| Crystal | Symmetry | Theory | Result |
|---|---|---|---|
| BaAg2GaF8 | P-1 | DFT (r2SCAN) | ⟨V$_{Bader}$⟩(Ag) 18.1 Å³; ⟨V$_{Bader}$⟩(Ba) 24.8 Å³; ⟨V$_{Bader}$⟩(Ga) 6.5 Å³; ⟨V$_{Bader}$⟩(F) 14.0 Å³ |
| Bi$_2$La$_4$Sb | I$\bar{4}$2d | r²SCAN+rVV10 | ⟨V$_{Bader}$⟩(La) 26.4 Å³; ⟨V$_{Bader}$⟩(Bi) 43.7 Å³; ⟨V$_{Bader}$⟩(Sb) 42.3 Å³ |
| Bi$_2$YBa$_3$O$_9$ | P$\bar{3}$m1 | DFT (r2SCAN) | ⟨V$_{Bader}$⟩(Ba) 24.2 Å³; ⟨V$_{Bader}$⟩(Y) 11.8 Å³; ⟨V$_{Bader}$⟩(Bi) 13.0 Å³; ⟨V$_{Bader}$⟩(O) 14.8 Å³ |
| PdY$_2$CaO$_6$ | P2$_1$/c | DFT (r2SCAN) | ⟨V$_{Bader}$⟩(Y) 12.7 Å³; ⟨V$_{Bader}$⟩(Ca) 10.7 Å³; ⟨V$_{Bader}$⟩(Pd) 10.7 Å³; ⟨V$_{Bader}$⟩(O) 13.1 Å³ |
| Zn$_5$Co$_2$Y | Immm | DFT (r2SCAN) | ⟨V$_{Bader}$⟩(Y) 16.3 Å³; ⟨V$_{Bader}$⟩(Co) 15.7 Å³; ⟨V$_{Bader}$⟩(Zn) 15.6 Å³ |
| SnGeO3 | P21/c | r²SCAN+rVV10 | ⟨V$_{Bader}$⟩(Sn) 26.9 Å³; ⟨V$_{Bader}$⟩(Ge) 8.0 Å³; ⟨V$_{Bader}$⟩(O) 16.6 Å³ |
| VSe$_3$ | P2$_1$/m | r²SCAN+rVV10 | ⟨V$_{Bader}$⟩(V) 9.5 Å³; ⟨V$_{Bader}$⟩(Se) 23.7 Å³ |
| La5AgIn4 | P4/mmm | DFT (r2SCAN) | ⟨V$_{Bader}$⟩(La) 26.1 Å³; ⟨V$_{Bader}$⟩(Ag) 30.1 Å³; ⟨V$_{Bader}$⟩(In) 35.5 Å³ |
| FeK$_2$Cl$_4$ | P2$_1$ | r²SCAN+U+rVV10 | ⟨V$_{Bader}$⟩(K) 21.2 Å³; ⟨V$_{Bader}$⟩(Fe) 13.1 Å³; ⟨V$_{Bader}$⟩(Cl) 35.2 Å³ |
| C5H9Cl5MoNO2 | P21 | r²SCAN+rVV10 | ⟨V$_{Bader}$⟩(N) 10.4 Å³; ⟨V$_{Bader}$⟩(H) 5.3 Å³; ⟨V$_{Bader}$⟩(Mo) 11.9 Å³; ⟨V$_{Bader}$⟩(C) 7.7 Å³; ⟨V$_{Bader}$⟩(O) 17.4 Å³; ⟨V$_{Bader}$⟩(Cl) 30.2 Å³ |
| Mo$_4$La$_5$O$_{16}$ | P1 | r²SCAN+U | ⟨V$_{Bader}$⟩(La) 18.0 Å³; ⟨V$_{Bader}$⟩(Mo) 10.1 Å³; ⟨V$_{Bader}$⟩(O) 12.7 Å³ |
| PaY$_2$Na$_2$S$_6$ | C2/m | r²SCAN+rVV10 | ⟨V$_{Bader}$⟩(Na) 9.4 Å³; ⟨V$_{Bader}$⟩(Y) 14.4 Å³; ⟨V$_{Bader}$⟩(Pa) 19.9 Å³; ⟨V$_{Bader}$⟩(S) 33.7 Å³ |